Calculated properties

formula & case & functional & remark & result \\
\hline
AlHCl* dissociation to AlH* + Cl* at the (111) surface of copper & - & optB88-vdW//rev-vdW-DF2 & the same calculation in rev-vdW-DF2 missed its lab check & activation barrier from the adsorbed reactant 0.46 eV \\
amorphous multicomponent oxide with In, Ga and Zn cations in a mole ratio of 2:1:1 & Zn atom (bonded to 5 O at 2.00 to 2.21 Å), melt-quench model no. 6, without defects & LAK on r2SCAN geometries & such values missed their lab check; a learned potential made the glass; the sign means little, as η is near 1 & quadrupole coupling C_Q of ⁶⁷Zn -17.4 MHz \\